DFT (r2SCAN) run on Pr3OsO7 (space group Cmcm) finished: electron effective mass = 1.40 m₀
r²SCAN+U run on Cs₃TlCo₂F₈ (space group P-3m1, #164) finished: electron effective mass = 8.20 m₀
r²SCAN+rVV10 run on Rb₆AuI₂Br₃ (space group C2/m, #12) finished: electron effective mass = 1.00 m₀
r²SCAN+rVV10 run on K2Cd2Te2S (space group C2/m) finished: electron effective mass = 0.26 m₀
r²SCAN+rVV10 run on Na₂PaNp₂Se₆ (space group C2/m, #12) finished: electron effective mass = 1.50 m₀
DFT (r2SCAN) run on LaBO3 (space group Cmcm) finished: electron effective mass = 4.30 m₀
r²SCAN+rVV10 run on Sb₂TeS₂ (space group R-3m, #166) finished: electron effective mass = 0.18 m₀
DFT (r2SCAN) run on AgRhS₂ (space group R-3m, #166) finished: electron effective mass = 0.32 m₀
r²SCAN+rVV10 run on Na₃Tm₂ScTe₆ (space group C2/m, #12) finished: electron effective mass = 0.57 m₀
DFT (r2SCAN) run on Cu₂ZnF₈ (space group P4/mcc, #124) finished: electron effective mass = 2.90 m₀
DFT (r2SCAN) run on BaLaGaO₄ (space group P2₁2₁2₁, #19) finished: electron effective mass = 1.10 m₀
DFT (r2SCAN) run on BaThN2 (space group P63/mmc) finished: electron effective mass = 0.46 m₀
r²SCAN+rVV10 run on Sm2Te3 (space group Pnma) finished: electron effective mass = 0.38 m₀
DFT (r2SCAN) run on Ba₂PbB₆O₁₂ (space group R-3, #148) finished: electron effective mass = 1.40 m₀
r²SCAN+rVV10 run on NaRhCl₄ (space group C2/c, #15) finished: electron effective mass = 4.60 m₀
DFT (r2SCAN) run on Cs₃Hg₂CdF₉ (space group P-3m1, #164) finished: electron effective mass = 0.41 m₀